Simulation summary

1. HfO2(-111) (monoclinic, hydroxylated, 2.3 terminal OH nm⁻² + 2.3 bridging OH nm⁻²), C atom (in C4H12N2Sb; bonded to 3 H and N; 1.2 Å above the adsorbate-free surface's top heavy atom) of the adsorbed product of the step O-H* + Sb(NMe2)3 → O-Sb(NMe2)2* + HNMe2, adsorbed at an areal density of 0.76/nm²: HSE06 ΔSCF on r²SCAN+rVV10 geometries (remark: its lab check passed, but had no case like this; the product may have lower forms; less sure, as electrons probably drifted into a level that the hole pulls down) core-level C 1s binding energy (from the vacuum level of the adsorbate-free surface, calibrated to one measured line) 290.44 eV
2. GeO2 in the amorphous state, reaction Ge-O + NH3 → Ge-NH2 + H-O of one molecule with one Ge-O bond, single reaction site picked for a low TS: breaking bond 1.75 Å, first shell of attacked Ge 4 O, first shell of leaving O 2 Ge, angle at leaving atom 160°: transition-state theory on r²SCAN+rVV10 (remark: not checked against measurements; a learned potential made the glass; rough, as the saddle's unstable mode wasn't resolved; the product is barely a minimum; no tunnelling or back reaction) log10 of the prefactor in s⁻¹ (including the zero-point term, 900 °C) 12.8
3. amorphous phase of In-Ga-Zn-O with 1:3:6 cation stoichiometry, Ga atom (bonded to 5 O at 1.85 to 2.04 Å), defect-free quenched configuration #8: HSE06 on r²SCAN geometries (remark: such values missed their lab check; a learned potential made the glass) quadrupole coupling C_Q of ⁷¹Ga -19.5 MHz
4. reaction 9 Ni2Al3(s) + Ni(PF3)4(g) → 4 AlF3(s) + 19 NiAl(s) + 4 AlP(s): r²SCAN+rVV10//rev-vdW-DF2 (remark: this method missed its lab check, putting depositions too far uphill) electronic reaction energy -24.06 eV, reaction free energy with each gas at 1 bar (200 °C) -22.79 eV, reaction free energy with each gas at 1 bar (300 °C) -22.53 eV, reaction free energy with each gas at 1 bar (400 °C) -22.26 eV
5. one added water molecule (whole or as two hydroxyls) in amorphous In-Zn oxide (In:Zn = 1:3): HSE06 (remark: a learned potential made the glass; not checked against measurements, and a related check on crystals missed; the sites that gave a value needn't be typical) standard deviation over sites beside voids of the energy as two hydroxyls less that as the whole molecule 0.15 eV
6. α-cristobalite SiO2(101) with 4.9 NH2 per nm², O atom (in O2; bonded to O, and to Si of the surface) of reacted O3 (split into H2NO (with NH2 from the slab, with no bond to the surface) and O2 (on Si)), coverage 0.61 per nm²: r²SCAN+rVV10 (remark: one of several forms of this termination; the surface is metastable, as it has a lower form; other products may be lower) bond length O-O 1.42 Å, bond length O-Si (to the surface) 1.66 Å, height above the adsorbate-free surface's top heavy atom -0.1 Å
7. amorphous InZnO_x (In/Zn = 2/1), Zn atom (with a share of the trapped electrons; neighbours O at 1.90, 1.94 and 2.19 Å; nearest metal In at 2.72 Å; 1.76 Å from the defect) at an O vacancy with one H 3.8 Å away (charge -1; as H on metal; the missing O was bonded to 3 In and 1 Zn; the metals nearest to the vacant site are Zn at 1.8 Å, In at 1.8 Å, In at 2.2 Å, Zn at 2.9 Å and In at 3.2 Å): r2SCAN (remark: a learned potential made the glass; it may ionize in a larger cell; metals trap two of the electrons, and in HSE06 such forms are almost never as stable as charge +1) gain of s electrons in the atom's sphere (relative to the same atom without the defect) 0.05
8. gaseous Sn(OEt)4, name: tetraethoxotin: binary-encounter-Bethe (BEB) theory on G0W0 levels//ωB97X-D3(BJ) (remark: not checked against measurements) total electron-impact ionization cross section at 12 eV 0.833 Å², total electron-impact ionization cross section at 15 eV 3.68 Å², total electron-impact ionization cross section at 20 eV 11.0 Å², total electron-impact ionization cross section at 30 eV 22.1 Å², total electron-impact ionization cross section at 50 eV 31.6 Å², total electron-impact ionization cross section at 70 eV 34.0 Å²
9. Si_3≡C• defect near the interface of SiO2 on the polar faces of 4H-SiC, 0.8 Å into the 4H-SiC from interface 2, the C face, (000-1), of 4H-SiC against SiO2, total charge 0, reaction: C• + H2S → C-SH + H: RPBE (remark: one path at one site in one model; the bonds that change differ from those named; the end is hardly a minimum; not checked against measurements) energy of the final state relative to the neutral dangling bond alone and H2S in the gas 3.51 eV
10. rhombohedral LaAlO3 in R-3c, Fe incorporated on the Al sublattice: HSE06 (remark: may be too deep; this method missed its lab check on levels) zero phonon line (hole capture at charge -1) 3.68 eV, relaxation energy (hole capture at charge -1) 1.00 eV, mean phonon energy (hole capture at charge -1) 77 meV, lower bound on the Huang Rhys factor (hole capture at charge -1) 12.9, classical barrier to nonradiative capture (hole capture at charge -1) 1.81 eV, emission peak if radiative (hole capture at charge -1) 2.68 eV
11. amorphous In-Zn oxide (In:Zn = 1:2), O atom (bonded to 3 Zn at 1.86 to 1.90 Å), defect-free, quenched sample 6: r2SCAN (remark: such values missed their lab check; a learned potential made the glass; the sign means little, as η is near 1) quadrupole coupling C_Q of ¹⁷O -2.96 MHz, field-gradient asymmetry η 0.95
12. amorphous InGaO_x (In/Ga = 2/1), Ga atom (bonded to 6 O; 3.42 Å from the defect) at an O vacancy (charge 0; the missing O was bonded to 2 In and 2 Ga; nearest metals Ga at 1.6 Å, Ga at 1.7 Å, In at 2.6 Å, In at 2.8 Å and Ga at 3.4 Å): HSE06 on r²SCAN geometries (remark: such values missed their lab check; a learned potential made the glass; includes a lasting rearrangement of the glass) quadrupole coupling C_Q of ⁷¹Ga 7.1 MHz
13. the aqueous cleavage of the Si-Si bond of Si(OH)3-SiH2CH3 (a cluster model of carbon-doped silicon) by water, 3 further explicit waters, in pure water, an alternative to the lowest path found, associative path: r²SCAN-D4/SMD//B3LYP-D4 (remark: this method missed its lab check) Gibbs energy barrier at 25 °C (largest rise from the reactants or any minimum reached first) 117.2 kJ/mol
14. gaseous MnCp(CO)(N2)⁺, sextet, cation of: carbonyl(cyclopentadienyl)(dinitrogen)manganese: ωB97X-D3(BJ) (remark: a ground state's spin is unsure) Hirshfeld spin population on the carbonyl ligand 0.10, Hirshfeld spin population on the dinitrogen ligand 0.06
15. ordered In0.5Ga0.5As, In primary knock-on atom (PKA), CuAu-ordered zinc blende, PKA bonded to 4 As, 144-atom supercell, 0 K, recoil ≈3° off [-1-1-1], 67° from the nearest bond direction, impact parameter 2.1 Å to the As atom 4.3 Å ahead, single trajectory at E_PKA = 9.09 eV: PBEsol on r²SCAN geometries (remark: not checked against measurements; may be off, as a trajectory didn't conserve energy well) potential energy over the perfect crystal's (at the trajectory's highest frame) 6.36 eV
16. gaseous SiFBr2I, name: dibromofluoroiodosilane: G0W0@ωB97X-D3(BJ)//ωB97X-D3(BJ) binding energy of occupied level 1 (counted from the highest, with levels of like energy grouped) 10.5 eV, binding energy of occupied level 2 (counted from the highest, with levels of like energy grouped) 11.3 eV, binding energy of occupied level 3 (counted from the highest, with levels of like energy grouped) 11.6 eV, binding energy of occupied level 4 (counted from the highest, with levels of like energy grouped) 12.1 eV, binding energy of occupied level 5 (counted from the highest, with levels of like energy grouped) 13.1 eV, binding energy of occupied level 6 (counted from the highest, with levels of like energy grouped) 13.5 eV
17. cyclo[CH(CH3)CH2CH2CH2CH2] adsorbed on Ir(100): optB88-vdW//rev-vdW-DF2 (remark: the same calculation in rev-vdW-DF2 missed its lab check on binding energies) harmonic free energy of adsorption at 10 Pa (200 °C) 0.27 eV, harmonic free energy of adsorption at 10 Pa (300 °C) 0.52 eV, harmonic free energy of adsorption at 10 Pa (400 °C) 0.78 eV
18. interstitial H in amorphous Sn-Zn oxide (Sn:Zn = 1:1), 155-atom sample no. 1, Fermi level at the conduction band minimum, against ½H2: HSE06 (remark: a learned potential made the glass; not checked against measurements) formation energy at the most stable site (charge +1) -1.37 eV, formation energy at the most stable site (charge -1, counting only the hydride at -1) 0.87 eV
19. acetic-acid-assisted wet-etch step in which water cleaves the Si-O bond of SiF3-OSi(OH)3, a cluster representing SiO2, 3 additional explicit water molecules, 1 M etchant, associative pathway, not the lowest path found: LC-ωPBE-D3(BJ)/SMD//B3LYP-D4 (remark: this method missed its lab check) Gibbs energy barrier at 25 °C (largest rise from the reactants or any minimum reached first) 34.0 kJ/mol
20. (CH3)2NNH2(ad) → CH3N(CH2)NH2(ad) + H(ad) on Cp/Mo(110) (Cp precoverage 2.3 × 10¹⁴ cm⁻²), surface cell area 1.75 nm²: r²SCAN+rVV10//rev-vdW-DF2 (remark: the same calculation in rev-vdW-DF2 missed its lab check on clean surfaces' barriers; the clean surface's cell may differ in width) energy of the transition state less that on the clean surface, both relative to the gas 0.57 eV
21. monoclinic ZrO2(-111) hydroxylated to 4.5 bridging OH/nm², reaction O-H* + (O)2Zr(NEtMe)2* → (O)3Zr(NEtMe)* + HNEtMe (later ligand exchange; following O-H* + Zr(NEtMe)4 → O-Zr(NEtMe)3* + HNEtMe and then O-H* + O-Zr(NEtMe)3* → (O)2Zr(NEtMe)2* + HNEtMe; the grafted Zr is bonded to four O of the surface), 1.33 nm² supercell: r²SCAN+rVV10 (remark: the initial surface has a lower form) highest occupied level of the slab (before the step, relative to vacuum) -5.35 eV, lowest unoccupied level of the slab (before the step, relative to vacuum) -1.98 eV
22. gaseous SiF3(hmds), name: (bis(trimethylsilyl)amino)trifluorosilane: binary-encounter-Bethe (BEB) theory on G0W0 levels//ωB97X-D3(BJ) (remark: not checked against measurements) total electron-impact ionization cross section at 70 eV 32.0 Å², total electron-impact ionization cross section at 100 eV 31.5 Å², total electron-impact ionization cross section at 200 eV 25.5 Å², total electron-impact ionization cross section at 500 eV 15.2 Å², total electron-impact ionization cross section at 1000 eV 9.25 Å²
23. the reaction Al(CH3)3* → Al(CH3)2* + CH3* on Al/Ni-terminated NiAl(110) precovered with 3.0 Me-amd per nm², 1.64 nm² cell, Me-amd: N,N'-dimethylacetamidinate: RPBE//rev-vdW-DF2 (remark: the saddle has no imaginary mode on a rigid slab; it binds differently on the clean surface; the clean surface's cell may differ in width) energy of the transition state less that on the clean surface, both relative to the gas 3.30 eV
24. amorphous phase of In-Ga-Zn-O with 2:1:3 cation stoichiometry, Zn atom (bonded to 4 O; 3.91 Å from the defect) at an O vacancy (charge 0; the missing O was bonded to 3 In and 1 Zn; nearest metals In at 1.9 Å, Zn at 2.3 Å, In at 2.4 Å, In at 2.5 Å and Zn at 2.8 Å): HSE06 on r²SCAN geometries (remark: such values missed their lab check; a learned potential made the glass; it may ionize in a larger cell) quadrupole coupling C_Q of ⁶⁷Zn -17.0 MHz
25. amorphous GaZnO_x (Ga/Zn = 1/1), Zn atom (bonded to 6 O at 2.00 to 2.27 Å), defect-free quenched configuration #4: r2SCAN (remark: such values missed their lab check; a learned potential made the glass) quadrupole coupling C_Q of ⁶⁷Zn 15.8 MHz, field-gradient asymmetry η 0.36
26. amorphous indium zinc oxide (In:Zn = 1:5 in atomic ratio) with interstitial oxygen, averaged over sites: HSE06 (relaxed in HSE06) + transition-state theory with r²SCAN prefactors (remark: a learned potential made the glass; not checked against measurements; it may sooner change its charge at most sites; a lower hop is often missed) log10 of the lowest-barrier hop's rate per second (charge -2, the spare oxide ion moves on, at 100 °C) -2.6, log10 of the lowest-barrier hop's rate per second (charge -2, the spare oxide ion moves on, at 250 °C) 1.9, log10 of the lowest-barrier hop's rate per second (charge -2, the spare oxide ion moves on, at 400 °C) 4.4
27. corundum (Al2O3), Ge incorporated on the Al sublattice adjacent to C incorporated on the O sublattice, q = +1, S = 1, approximate C1 symmetry: DD-PBE0 on HSE06 geometries net spin on all the Al atoms 0.16 electrons, net spin on all the C atoms 1.46 electrons, net spin on all the Ge atoms 0.01 electrons, net spin on all the O atoms 0.37 electrons
28. amorphous GaZnO_x (Ga/Zn = 1/2), O atom (bonded to 1 Ga and 2 Zn; 3.22 Å from the defect) at interstitial H (charge -1; as H on metal; nearest metals Zn at 1.6 Å, Ga at 2.9 Å, Zn at 3.0 Å, Zn at 3.2 Å and Ga at 3.4 Å): r2SCAN (remark: such values missed their lab check; a learned potential made the glass; usually not the lowest form at this charge) quadrupole coupling C_Q of ¹⁷O 4.05 MHz, field-gradient asymmetry η 0.46
29. Cu in Fm-3m, Zr randomly substituted for Cu, mean over directions with stationary atoms, 2.9 defects for every 100 sites of the host lattice: r²SCAN + Kubo-Greenwood on PBEsol geometries residual resistivity 29.8 μΩ cm, residual resistivity per defect concentration 10 μΩ cm per % of sites
30. additional O atom in a-TaC, not ZPE-corrected, lowest-energy site of one cell, surrounding Ta atoms at 2.02, 2.02 and 2.06 Å: r2SCAN (remark: not checked against measurements; a site's energy may be too low, if the glass itself settled; a most stable site has a host atom moved to another place, and a lower one may have been missed; a learned potential made the glass) solution energy at the most stable site (per atom, from triplet O2 gas) -3.89 eV
31. bixbyite In2O3 in Ia-3, C on O's site, net spin 0 μB at charge +6 and 1 μB at charge +5: HSE06 (remark: it has rearranged away from the named sites; one charge is never the lowest (negative U); an unsure charge correction) transition level above valence band (+6/+5) 1.47 eV, transition level below conduction band (+6/+5) 1.14 eV
32. one fluorine atom on free-standing monolayer hexagonal BN with a four-atom pore made by removing one N and its three neighbours: r²SCAN+rVV10 (remark: barely checked against measurements; a lower site may be missing) binding energy (at its deepest site, against the free atom, positive if bound) 3.62 eV, energy relative to ½ F2 (at its deepest site) -2.78 eV, energy relative to an adatom on the pristine sheet (at its deepest site) -1.99 eV